DFT results

We ran rev-vdW-DF2 on an ordered monolayer of the thiol C11H24OS (R-SH → RS* + H*, R = 11-hydroxyundecyl, H* on a surface anion) on HfO2(-111) (monoclinic, clean surface) (remark: this kind of calculation missed its lab check; at one density or more, protons moved, so the layer isn't quite the equation's product) and found that its most favorable packing density by energy per molecule (2.29 or 4.58) is 2.29 molecules/nm².